First-principles data

r2SCAN+rVV10 predicts that rhombohedral PtCoO2(0001) deposited on cubic Li(111), fit 2 has a work of separation of 5.29 J/m², a shortest distance across of 1.93 Å and a contact potential of 4.97 eV. r2SCAN+rVV10 predicts that cubic ZnSe(110) deposited on rhombohedral BaTiO3(11-20), fit 2 has a work of separation of 0.753 J/m², a shortest distance across of 1.95 Å and an interface dipole of 1.01 eV. r2SCAN+rVV10 predicts that cubic BaSe(100) deposited on orthorhombic Rb2ZnCl4(001) has a work of separation of 0.303 J/m², a shortest distance across of 3.20 Å and an interface dipole of 0.718 eV. r2SCAN+rVV10 gives rhombohedral LaCuO3(01-12) deposited on orthorhombic YGe3(010) a work of separation of 6.33 J/m², a shortest distance across of 2.26 Å and a contact potential of 3.77 eV. r2SCAN+rVV10 gives P6/mmm Li3N(10-10) on R-3m KPrO2(0001), fit 2 a work of separation of 0.203 J/m², a shortest distance across of 2.94 Å and an interface dipole of 0.847 eV. r2SCAN+rVV10 gives orthorhombic CaZrO3(010) deposited on tetragonal Ca4P2O(110) a work of separation of 1.36 J/m², a shortest distance across of 2.14 Å and an interface dipole of 1.17 eV. r2SCAN+rVV10 predicts that Fm-3m LiI(110) on P-3m1 AgScSe2(10-10) has a work of separation of 0.461 J/m², a shortest distance across of 2.53 Å and an interface dipole of -1.26 eV. r2SCAN+rVV10 gives trigonal MgBr2(0001) deposited on orthorhombic YCuS2(100), fit 2 a work of separation of 0.163 J/m², a shortest distance across of 3.34 Å and an interface dipole of -0.103 eV.